Calculated properties

## anatase-type TiO₂, (112) film, +0.5% epitaxial strain, C2/c structure
HSE06 on r2SCAN+rVV10 geometries results
remark: not checked against measurements
calculated band gap: 3.68 eV

## a-Si₃N₄ with 4.3 NH₂/nm² and 4.3 NH/nm², reaction N-H* + Hf(NO3)4 → N-Hf(NO3)3* + HNO3, 10 Pa gas pressure, 1.16 nm² cell
transition-state theory on optB88-vdW//r2SCAN+rVV10 results
remark: not checked against measurements; its edge-sharing tetrahedra may be unusually reactive; one patch of a glass that a learned potential made; the slab has a lower form
Arrhenius activation energy of desorption of the gaseous product (250 °C): 0.44 eV
log10 of the rate constant of desorption of the gaseous product in s⁻¹ (250 °C): 12.7

## Al in place of Hf at the 180° domain wall on (100) in polar orthorhombic (Pca21) Hf0.5Zr0.5O2, with the tetragonal pattern reversed and the polar layers in register, cations ordered in planes that alternate along c, charge -1, defect at (0, 0, 0) of the non-polar parent's cell, one defect per 51 Å² of wall
r2SCAN on r2SCAN+rVV10 geometries results
remark: not checked against measurements; uncorrected for its images' field, which can attract the wall
size of its energy difference between the two domains: 0.001 eV

## amorphous In-Ga-Zn-O (In:Ga:Zn = 2:3:1), In atom (bonded to 5 O; 3.74 Å from the defect) at an O vacancy (charge +2; the missing O was bonded to 1 In and 2 Ga; nearest metals In at 2.2 Å, Ga at 2.2 Å, Ga at 2.3 Å, In at 3.4 Å and Zn at 3.4 Å)
LAK on r2SCAN geometries results
remark: such values missed their lab check, which had only other elements; a learned potential made the glass
quadrupole coupling C_Q of ¹¹⁵In: 119 MHz

## α-cristobalite SiO2(101) with 4.9 single silanols per nm², band of the C-C stretch of CH bonded to two C and Ru (mixed with the skeletal bend at Ru bonded to five C and two O; the lower in wavenumber of 2 such; one mode per cell) at the reacting site after the step O-H* + RuCp2 → O-Ru(C5H5)* + CpH, 1.6 nm² cell
r2SCAN+rVV10 results
remark: not checked against measurements; the product may have lower forms
infrared intensity (per cell, field normal to the surface): 5.2 km/mol

## NiAs-type AuSn, grain-boundary-free, perfectly rough surfaces (p = 0), orientationally averaged
r2SCAN with spin–orbit coupling + a Boltzmann size-effect model results
remark: not checked against measurements; its bulk resistivity comes from a calculation that missed its lab check
thin-film resistivity at 295 K (5 nm thick): 24.1 μΩ cm
thin-film resistivity at 295 K (10 nm thick): 18.6 μΩ cm
thin-film resistivity at 295 K (20 nm thick): 15.7 μΩ cm
thin-film resistivity at 295 K (50 nm thick): 14.0 μΩ cm

## tetragonal polymorph of ZrO₂ (P42/nmc) with silicon replacing 9.38% of the host cations, stress-free, Zr₂₉Si₃O₆₄ SQS supercell, one configuration
PBEsol results
remark: not checked against measurements; the tetragonal cell is distorted, and is tetragonal only on average; the cell is held, and may deform if free
mean optical permittivity: 5.36

## Si, Ga_{Si}–Cᵢ complex, total magnetization (μB): 0 for q = +1, 1 for q = 0, metastable minimum for q = 0
HSE06 results
remark: it has rearranged away from the named sites; one vibration describes it poorly; such values missed their lab check
Huang Rhys factor (charge +1, from the geometry of charge 0): 41
effective phonon energy (charge +1, along the +1/0 configuration coordinate): 11 meV
effective phonon energy (charge 0, along the +1/0 configuration coordinate): 11 meV
emission width at 0 K (hole capture at charge 0): 0.07 eV

## C (space group P63/mmc), graphitic structure, in tension along [2-1-10], other stresses relaxed
r2SCAN+rVV10 results
transverse strain (along [0001], at 15% tensile strain): -0.1 %
transverse strain (along [0001], at 17.5% tensile strain): -0.4 %
transverse strain (along [0001], at 18.8% tensile strain): -0.7 %
transverse strain (along [0001], at 19.4% tensile strain): -1.0 %
transverse strain (along [0001], at 20% tensile strain): -0.6 %
transverse strain (along [0001], at 22.5% tensile strain): -0.9 %

## the reaction Ni(CH3NC(CH3)NCH2)* → Ni* + CH3NC(CH3)NCH2* on Al/Ni-terminated NiAl(110)
r2SCAN+rVV10//rev-vdW-DF2 results
remark: this method puts whole depositions too far uphill
reaction energy (each species adsorbed separately): 0.12 eV

## pseudomorphic Pd on Au(111)
RPBE results
remark: the same calculation in r2SCAN+rVV10 missed its lab check on wetting
binding energy per atom of the first monolayer against free atoms (positive if bound): 2.87 eV
energy per atom to bury the first monolayer under the substrate's top layer: -0.37 eV

## bare NiSi (010) substrate (Pnma axes, b < a, c), B atom (in B2H5; bonded to 3 H and B, and to Si and Ni of the surface) of reacted B2H6 (split into B2H5 (on Ni and Si) and H (on Si)), at a coverage of 0.89/nm²
PBEsol ΔSCF on r2SCAN+rVV10 geometries results
remark: its lab check passed, but had no case like this; the thin slab distorts; the surface is metastable, as it has a lower form; other products may be lower
core-level B 1s binding energy (from the Fermi level, calibrated to one measured line): 190.03 eV

## amorphous InGaZnO₄ with 6.9 OH groups per square nanometer, reaction O-H* + O-Hf(NMe2)3* → (O)2Hf(NMe2)2* + HNMe2 (later ligand exchange; following O-H* + Hf(NMe2)4 → O-Hf(NMe2)3* + HNMe2; the grafted Hf is bonded to one O and one OH of the surface), surface supercell of 1.16 nm²
RPBE//r2SCAN+rVV10 results
remark: r2SCAN+rVV10 missed its lab check on barriers; a lower path may exist; may be largely strain; one patch of a glass that a learned potential made
activation barrier (from an intermediate): 0.41 eV

## free-standing HfO₂ slab (parent phase: polar orthorhombic Pca21, orientation: (001), cation layers: 12), spontaneous polarization along c, (1×2) supercell, 1 O²⁻/52 Å² shifted from the − face to the + face
r2SCAN+rVV10 results
remark: not checked against measurements
mean bond length of O bound to 2 cations (at the polarization's negative face): 1.96 Å
mean Bader charge of O bound to 2 cations (at the polarization's negative face): -1.23 e
mean bond length of O bound to 3 cations (at the polarization's negative face): 2.14 Å
mean Bader charge of O bound to 3 cations (at the polarization's negative face): -1.34 e

## Ca₂HfO₄ (space group Pbca)
LDA results
static dielectric constant (at 0 K): 17.9

## reaction Hacac* → acac* + H* on Si-terminated CoSi2(111), Hacac: acetylacetone (enol), acac: acetylacetonate
harmonic transition-state theory on rev-vdW-DF2 results
remark: this method missed its lab check on barriers
log10 of the forward rate constant in s⁻¹ (200 °C): 10.2
log10 of the forward rate constant in s⁻¹ (300 °C): 11.0
log10 of the forward rate constant in s⁻¹ (400 °C): 11.6
log10 of the backward rate constant in s⁻¹ (300 °C, per site at unit coverages): 4.8
log10 of the reaction probability per collision from the gas (300 °C): -0.9